DFT results

compound, case, method, remark, result
Ru(Me-amd)(CO)2 adsorbed on Ru(0001), "Me-amd: N,N'-dimethylacetamidinate", r²SCAN+rVV10//rev-vdW-DF2, the same calculation in rev-vdW-DF2 missed its lab check, "reaction energy of formation from solid ruthenium and the gases CH4, NH3, H2O and H2 5.92 eV"
NH2 adsorbed on Mo(110) precovered with 1.8 CH2CHCH2 per nm², 1.12 nm² cell, RPBE//rev-vdW-DF2, the same calculation in rev-vdW-DF2 missed its lab check on clean surfaces, formation energy with NH3(g) and H2(g) as reference states -0.68 eV; weakening of adsorption relative to the clean surface (positive if weaker) 0.06 eV